DFT results

Q: What does r²SCAN+rVV10 give for Cr substituting for Te in α-TeO2 in P41212 (1 in 8) (remark: doubtful: it includes the strain energy of another functional's geometry)?
A: The substitution energy is -1.52 eV.

Task: estimate the WC result for rhenium incorporated on the manganese sublattice in MnAl12 in Im-3, #204 (substituted fraction x = 1/4) (remark: doubtful: it includes the strain energy of another functional's geometry).
Answer: substitution energy -0.34 eV

Q: What does MS-B86bl give for Bi substituting for Te (next to 1 Hg and 3 Zn) in BeHg3Zn2Te6 in Cm (1 in 18) (remark: doubtful: it includes the strain energy of another functional's geometry)?
A: The substitution energy is 1.62 eV.

Q: What does GGA-PBEsol give for manganese incorporated on the copper sublattice in L12 AuCu3 in Pm-3m, #221 (substituted fraction x = 1/24)?
A: The substitution energy is 0.40 eV.

Task: estimate the r²SCAN result for titanium incorporated on the zirconium sublattice in Y3ZrO in R-3m, #166 (substituted fraction x = 1/7).
Answer: substitution energy -0.54 eV

Q: What does optB88-vdW give for aluminum incorporated on the platinum sublattice (next to 6 Pt and 6 Rh) in Rh5Pt7 in C2/m, #12 (substituted fraction x = 1/21) (remark: doubtful: it includes the strain energy of another functional's geometry)?
A: The substitution energy is -2.61 eV.

Q: What does GGA-PBEsol give for bismuth incorporated on the germanium sublattice in La4Ge3 in I-43d, #220 (substituted fraction x = 1/12)?
A: The substitution energy is -0.23 eV.

Q: What does r²SCAN give for Cd substituting for Ti in B2 TiRu in Pm-3m (1 in 16)?
A: The substitution energy is 2.20 eV.

Task: estimate the HSE06+D3(BJ) result for V substituting for Hf (10-fold site) in Hf3Te2 in I4/mmm (1 in 15).
Answer: substitution energy 0.90 eV

Task: estimate the optB86b-vdW result for indium incorporated on the germanium sublattice in Sn2GeSi2 in C2/m, #12 (substituted fraction x = 1/6) (remark: doubtful: it includes the strain energy of another functional's geometry).
Answer: substitution energy 0.66 eV

Q: What does r²SCAN give for silicon incorporated on the phosphorus sublattice (site 3 of 3) in Ga6Al2N5P3 in Cm, #8 (substituted fraction x = 1/6) (remark: doubtful)?
A: The substitution energy is 2.10 eV.

Q: What does DFT-LDA give for Br substituting for O (next to 2 Li and 1 Ta) in LiTaO3 in Cmcm (1 in 18) (remark: doubtful: it includes the strain energy of another functional's geometry)?
A: The substitution energy is 4.10 eV.

Task: estimate the GGA-PBEsol result for tin incorporated on the bismuth sublattice in Nb5Bi in C2/m, #12 (substituted fraction x = 1/4).
Answer: substitution energy -0.92 eV

Q: What does HSE give for Pt substituting for Co in Ru3CoAl4 in P4/mmm (1 in 4)?
A: The substitution energy is -2.11 eV.

Q: What does r²SCAN+rVV10 give for tungsten incorporated on the titanium sublattice (site 1 of 3) in Ti4Ni3 in R-3, #148 (substituted fraction x = 1/16)?
A: The substitution energy is -0.42 eV.

Q: What does r²SCAN+rVV10 give for platinum incorporated on the palladium sublattice in Ca4PdAg in P4/mcc, #124 (substituted fraction x = 1/4)?
A: The substitution energy is -0.76 eV.